Calculated properties

- oxygen interstitial (O_i) in low-density amorphous InGaZnO4, density 4.75 g/cc, at a site where it rests at charge 0 as a peroxide ion, with O bonded to Ga at 1.84 Å, and O bonded to Zn at 1.90 Å, In at 2.18 Å: DD-PBE0 (remark: a learned potential made the glass; not checked against measurements, and a related check on crystals missed; one site in one model) E_CBM - E(2−/0) 1.52 eV, E(2−/0) - E_VBM 2.60 eV